Simulation summary

CdAsP (#24); DFT (r2SCAN); Cd a-axis RMS displacement at 298 K 0.102 Å; root mean square displacement (RMSD) of Cd along the crystallographic b axis at 298 K 0.134 Å; root-mean-square displacement of cadmium along the c axis at 298 K 0.133 Å; As a-axis RMS displacement at 298 K 0.091 Å; root mean square displacement (RMSD) of As along the crystallographic b axis at 298 K 0.095 Å; root-mean-square displacement of arsenic along the c axis at 298 K 0.096 Å